DFT results

Crystal & System & Functional & Remark & ¹⁷O quadrupole coupling C_Q (eQV_zz/h) [MHz] & Quadrupole asymmetry parameter η \\
\hline
amorphous InGaZnO4 & O atom (bonded to 1 In, 2 Ga and 1 Zn; 3.96 Å from the defect) at interstitial H (charge -1; as H on metal; nearest metals Zn at 1.7 Å, Ga at 1.9 Å, In at 3.0 Å, In at 3.3 Å and Zn at 3.4 Å) & r²SCAN & such values missed their lab check; a learned potential made the glass; usually not the lowest form at this charge & -2.59 & 0.68 \\